First-principles data

r2SCAN+rVV10 shifted to the HSE06 gap run on BaH4S3 (Pmc21) finished: refractive index at long wavelengths = 1.89, electronic permittivity = 3.57, refractive index at 589 nm = 1.94, birefringence at long wavelengths = 0.104, birefringence at 589 nm = 0.119, Abbe number = 26
r2SCAN+rVV10 shifted to the HSE06 gap run on ReTl2I2Cl4 (C2/m) finished: refractive index at long wavelengths = 2.27, electronic permittivity = 5.15, refractive index at 589 nm = 2.44, birefringence at long wavelengths = 0.071, birefringence at 589 nm = 0.130, onset of direct absorption at 1 per μm = 2.56 eV
r2SCAN shifted to the HSE06 gap run on SnBeAg2S4 (I-42m) finished: refractive index at long wavelengths = 2.50, electronic permittivity = 6.26, refractive index at 589 nm = 2.66, birefringence at long wavelengths = 0.059, birefringence at 589 nm = 0.207, onset of direct absorption at 1 per μm = 1.48 eV
r2SCAN+rVV10 shifted to the HSE06 gap run on Ba4P2S (Fd-3m) finished: refractive index at long wavelengths = 2.32, electronic permittivity = 5.36, refractive index at 589 nm = 2.66, onset of direct absorption at 1 per μm = 2.27 eV, theoretical onset above band gap = 0.51 eV, onset of direct absorption at 10 per μm = 2.66 eV
r2SCAN+U shifted to the HSE06 gap run on Cs2UCl5F (Cm) finished: refractive index at long wavelengths = 1.64, electronic permittivity = 2.69, refractive index at 589 nm = 1.66, birefringence at long wavelengths = 0.018, birefringence at 589 nm = 0.019, Abbe number = 41
r2SCAN+U shifted to the HSE06 gap run on Rb8Ni3O8 (C2/m) finished: refractive index at long wavelengths = 1.73, electronic permittivity = 2.99, refractive index at 589 nm = 1.80, birefringence at long wavelengths = 0.249, birefringence at 589 nm = 0.336, onset of direct absorption at 1 per μm = 2.72 eV
r2SCAN+rVV10 shifted to the HSE06 gap run on C9H11Br2NO2 (P-1) finished: refractive index at long wavelengths = 1.74, electronic permittivity = 3.03, refractive index at 589 nm = 1.76, birefringence at long wavelengths = 0.154, birefringence at 589 nm = 0.170, Abbe number = 43
r2SCAN+rVV10 shifted to the HSE06 gap run on HgNa3As (P21/m) finished: refractive index at long wavelengths = 3.69, electronic permittivity = 13.6, refractive index at 589 nm = 3.76, birefringence at long wavelengths = 0.465, birefringence at 589 nm = 0.187, onset of direct absorption at 1 per μm = 0.59 eV